DFT results

AsS (space group Fm-3m), at 4.5 GPa by r2SCAN+D3(BJ) -> electronic density of states near the Fermi level (within about 0.2 eV) 0.530 states/eV per atom, Fermi-surface average of v$_{F}$ 12.90 10⁵ m/s, H − H(C2/c) 284.1 meV atom⁻¹